DFT results

Within HSE06 on r²SCAN geometries, an O atom (bonded to 1 In, 1 Ga and 1 Zn; 3.12 Å from the defect) at an O vacancy holding one H (charge +1; as H on metal; the missing O was bonded to 2 In and 2 Zn; nearest metals Zn at 1.8 Å, Zn at 1.9 Å, In at 2.0 Å, In at 2.6 Å and In at 3.7 Å) in non-crystalline In–Ga–Zn oxide with [In]:[Ga]:[Zn] = 4:2:3 (remark: such values missed their lab check; a learned potential made the glass) is found to have an electric quadrupole coupling constant C_Q of the O-17 nucleus of 4.79 MHz.